Calculations on Hf2ZrO6 (P-62m) with r²SCAN yield a volume of 9.9 Å³/atom.
With r2SCAN+rVV10, we obtain for Mn5Bi2Se2 (P-3m1) a formation energy of -0.29 eV/atom.
Calculations on MnNiBe2 (F-43m) with r²SCAN yield a volume of 9.8 Å³/atom.
Calculations on Rb3LuBr6 (R3) with r2SCAN0 yield a volume of 40.5 Å³/atom.
Calculations on Lu3Pt2AuIn3 (P-62m) (no spin) with r²SCAN yield a bulk modulus of 111 GPa.
With r2SCAN+rVV10, we obtain for CsMnPO4 (Pna2_1) a density of 3.90 g/cm³, an energy above competing phases of -31 meV/atom and a cohesive energy of 5.17 eV/atom.
Calculations on Li2NiMnO4 (Imma) with r2SCAN+U yield a formation energy of -1.92 eV/atom.
Calculations on NaF3 (C2/m) with r²SCAN yield a magnetic moment of 0.00 μB/atom.